Relaxed structures from a DFT study of the reaction AsH3(g) → AsH2* + H* (dissociative adsorption; AsH2 goes to the Al atom and H to the N atom) at two bonded surface atoms (bare Al and bare N) on clean AlN(11-20)

They can include metastable forms, forms that only their symmetry keeps from distorting, and reference structures, such as a clean host or a free molecule. Many lattices were held, and may come from another functional. Learned potentials proposed many of the starting structures, and made any amorphous part.

A slab (40 Al, 1 As, 19 H and 40 N atoms), relaxed in r2SCAN+rVV10 with the first 32 atoms held:
100
Lattice="10.7519 0 0 0 9.9456 0 0 0 25" pbc="T T F"
H 3.729 1.994 6
H 9.105 1.994 6
H 1.647 4.48 6
H 7.022 4.48 6
H 3.729 6.966 6
H 9.105 6.966 6
H 1.647 9.453 6
H 7.022 9.453 6
H 1.376 2.213 6.469
H 6.752 2.213 6.469
H 4 4.699 6.469
H 9.376 4.699 6.469
H 1.376 7.186 6.469
H 6.752 7.186 6.469
H 4 9.672 6.469
H 9.376 9.672 6.469
Al 0.896 0 7.3
Al 6.272 0 7.3
N 0.896 1.898 7.3
N 6.272 1.898 7.3
Al 4.48 2.486 7.3
Al 9.856 2.486 7.3
N 4.48 4.385 7.3
N 9.856 4.385 7.3
Al 0.896 4.973 7.3
Al 6.272 4.973 7.3
N 0.896 6.871 7.3
N 6.272 6.871 7.3
Al 4.48 7.459 7.3
Al 9.856 7.459 7.3
N 4.48 9.357 7.3
N 9.856 9.357 7.3
Al 3.56 0.023 8.845
Al 8.935 0.023 8.845
Al 1.817 2.51 8.844
Al 7.192 2.511 8.846
Al 3.561 4.996 8.845
Al 8.934 4.996 8.845
Al 1.816 7.483 8.845
Al 7.192 7.481 8.846
N 3.598 1.911 8.861
N 8.973 1.911 8.862
N 1.778 4.398 8.862
N 7.152 4.399 8.868
N 3.598 6.884 8.862
N 8.974 6.884 8.862
N 1.777 9.371 8.862
N 7.153 9.37 8.862
Al 0.883 0.018 10.392
Al 6.261 0.017 10.394
N 0.91 1.917 10.391
N 6.288 1.917 10.395
Al 4.493 2.506 10.389
Al 9.867 2.504 10.392
N 4.467 4.403 10.392
N 9.841 4.403 10.393
Al 0.885 4.991 10.392
Al 6.262 4.991 10.408
N 0.909 6.889 10.391
N 6.287 6.89 10.394
Al 4.493 7.476 10.391
Al 9.866 7.477 10.394
N 4.466 9.375 10.391
N 9.84 9.376 10.393
Al 3.569 0.004 11.989
Al 8.944 0.004 11.994
N 3.587 1.899 11.95
N 8.963 1.901 11.96
Al 1.811 2.494 11.988
Al 7.182 2.495 11.996
N 1.794 4.389 11.955
N 7.164 4.39 11.974
Al 3.578 4.98 11.993
Al 8.944 4.977 11.992
N 3.585 6.875 11.954
N 8.962 6.873 11.96
Al 1.807 7.464 11.99
Al 7.177 7.459 11.998
N 1.789 9.359 11.955
N 7.165 9.359 11.959
Al 0.741 0.105 13.314
Al 6.107 0.102 13.315
Al 4.637 2.595 13.304
Al 10.027 2.59 13.307
Al 0.743 5.079 13.312
Al 4.639 7.565 13.309
Al 10.018 7.567 13.314
Al 6.137 5.067 13.388
N 0.908 1.873 13.481
N 6.271 1.87 13.488
N 4.477 4.361 13.481
N 9.861 4.359 13.485
N 0.9 6.847 13.483
N 6.27 6.852 13.487
N 4.471 9.333 13.482
N 9.856 9.335 13.484
H 7.533 4.31 14.683
H 5.752 4.074 15.997
As 7.261 4.029 16.165
H 7.312 5.514 16.496

A slab (40 Al, 1 As, 19 H and 40 N atoms), relaxed in r2SCAN+rVV10 with the first 32 atoms held:
100
Lattice="10.7519 0 0 0 9.9456 0 0 0 25" pbc="T T F"
H 3.729 1.994 6
H 9.105 1.994 6
H 1.647 4.48 6
H 7.022 4.48 6
H 3.729 6.966 6
H 9.105 6.966 6
H 1.647 9.453 6
H 7.022 9.453 6
H 1.376 2.213 6.469
H 6.752 2.213 6.469
H 4 4.699 6.469
H 9.376 4.699 6.469
H 1.376 7.186 6.469
H 6.752 7.186 6.469
H 4 9.672 6.469
H 9.376 9.672 6.469
Al 0.896 0 7.3
Al 6.272 0 7.3
N 0.896 1.898 7.3
N 6.272 1.898 7.3
Al 4.48 2.486 7.3
Al 9.856 2.486 7.3
N 4.48 4.385 7.3
N 9.856 4.385 7.3
Al 0.896 4.973 7.3
Al 6.272 4.973 7.3
N 0.896 6.871 7.3
N 6.272 6.871 7.3
Al 4.48 7.459 7.3
Al 9.856 7.459 7.3
N 4.48 9.357 7.3
N 9.856 9.357 7.3
Al 3.558 0.024 8.84
Al 8.934 0.023 8.844
Al 1.814 2.512 8.843
Al 7.193 2.514 8.845
Al 3.565 4.996 8.846
Al 8.93 4.996 8.843
Al 1.814 7.483 8.845
Al 7.192 7.48 8.844
N 3.596 1.913 8.86
N 8.974 1.911 8.863
N 1.782 4.4 8.864
N 7.146 4.401 8.874
N 3.597 6.883 8.864
N 8.973 6.884 8.862
N 1.777 9.372 8.862
N 7.153 9.369 8.86
Al 0.879 0.021 10.39
Al 6.266 0.016 10.392
N 0.908 1.921 10.39
N 6.29 1.916 10.391
Al 4.5 2.499 10.38
Al 9.863 2.504 10.397
N 4.475 4.398 10.408
N 9.837 4.402 10.386
Al 0.878 4.993 10.389
Al 6.272 4.994 10.436
N 0.906 6.891 10.392
N 6.283 6.889 10.385
Al 4.497 7.482 10.387
Al 9.859 7.476 10.397
N 4.466 9.38 10.387
N 9.84 9.375 10.39
N 3.579 1.914 11.942
Al 3.574 5.008 11.945
N 7.169 9.345 11.948
Al 3.564 0.012 11.978
N 8.967 1.895 11.964
Al 1.795 2.499 11.988
Al 7.192 2.5 11.995
N 1.809 4.398 11.955
N 7.143 4.388 11.997
Al 8.931 4.968 11.989
N 3.577 6.882 11.954
N 8.956 6.867 11.961
Al 7.166 7.442 11.997
Al 1.797 7.478 11.989
N 1.786 9.37 11.953
Al 8.944 9.944 11.993
Al 0.734 0.109 13.317
Al 6.123 0.076 13.309
Al 4.647 2.515 13.296
Al 10.012 2.593 13.332
Al 0.729 5.096 13.287
Al 4.645 7.597 13.288
Al 10.004 7.559 13.328
N 9.876 4.36 13.445
N 6.272 1.844 13.457
N 0.904 1.877 13.485
N 4.482 4.343 13.493
N 0.902 6.858 13.483
N 6.237 6.85 13.463
N 9.855 9.33 13.481
N 4.462 9.36 13.473
Al 6.346 5.035 13.625
H 4.036 4.629 14.366
H 8.035 3.227 15.397
As 7.033 4.266 15.866
H 8.102 5.336 16.019

A slab (40 Al, 1 As, 19 H and 40 N atoms), relaxed in r2SCAN+rVV10 with the first 32 atoms held:
100
Lattice="10.7519 0 0 0 9.9456 0 0 0 25" pbc="T T F"
H 3.729 1.994 6
H 9.105 1.994 6
H 1.647 4.48 6
H 7.022 4.48 6
H 3.729 6.966 6
H 9.105 6.966 6
H 1.647 9.453 6
H 7.022 9.453 6
H 1.376 2.213 6.469
H 6.752 2.213 6.469
H 4 4.699 6.469
H 9.376 4.699 6.469
H 1.376 7.186 6.469
H 6.752 7.186 6.469
H 4 9.672 6.469
H 9.376 9.672 6.469
Al 0.896 0 7.3
Al 6.272 0 7.3
N 0.896 1.898 7.3
N 6.272 1.898 7.3
Al 4.48 2.486 7.3
Al 9.856 2.486 7.3
N 4.48 4.385 7.3
N 9.856 4.385 7.3
Al 0.896 4.973 7.3
Al 6.272 4.973 7.3
N 0.896 6.871 7.3
N 6.272 6.871 7.3
Al 4.48 7.459 7.3
Al 9.856 7.459 7.3
N 4.48 9.357 7.3
N 9.856 9.357 7.3
Al 3.558 0.024 8.844
Al 8.937 0.027 8.845
Al 1.814 2.51 8.846
Al 7.194 2.509 8.845
Al 3.559 4.996 8.844
Al 8.937 4.994 8.846
Al 1.816 7.482 8.844
Al 7.194 7.482 8.844
N 3.597 1.912 8.862
N 8.976 1.914 8.867
N 1.778 4.398 8.861
N 7.154 4.398 8.862
N 3.598 6.884 8.862
N 8.974 6.883 8.861
N 1.778 9.37 8.861
N 7.155 9.371 8.861
Al 0.883 0.02 10.39
Al 6.26 0.018 10.387
N 0.91 1.916 10.392
N 6.283 1.917 10.394
Al 4.487 2.506 10.392
Al 9.867 2.504 10.411
N 4.466 4.404 10.393
N 9.841 4.404 10.392
Al 0.883 4.989 10.392
Al 6.261 4.991 10.391
N 0.911 6.889 10.391
N 6.287 6.89 10.393
Al 4.492 7.477 10.391
Al 9.867 7.475 10.391
N 4.465 9.377 10.393
N 9.841 9.375 10.394
Al 3.56 0.009 11.989
Al 8.947 0.012 11.991
N 3.581 1.904 11.959
N 8.962 1.904 11.966
Al 1.789 2.494 12.001
Al 7.188 2.491 11.987
N 1.791 4.389 11.954
N 7.165 4.388 11.958
Al 3.567 4.978 11.991
Al 8.953 4.971 11.997
N 3.588 6.873 11.956
N 8.963 6.873 11.956
Al 1.807 7.463 11.991
Al 7.186 7.464 11.991
N 1.786 9.358 11.953
N 7.165 9.361 11.955
Al 0.736 0.115 13.306
Al 6.096 0.106 13.292
Al 4.637 2.597 13.31
Al 0.731 5.073 13.308
Al 6.111 5.088 13.306
Al 4.636 7.568 13.311
Al 10.022 7.558 13.31
Al 9.953 2.564 13.426
N 0.885 1.879 13.484
N 6.275 1.873 13.491
N 4.48 4.364 13.485
N 9.853 4.365 13.485
N 0.905 6.843 13.483
N 6.274 6.855 13.486
N 4.467 9.335 13.483
N 9.855 9.327 13.488
As 8.707 1.732 15.55
H 7.934 0.454 15.67
H 7.746 2.638 16.271
H 9.637 1.486 16.719
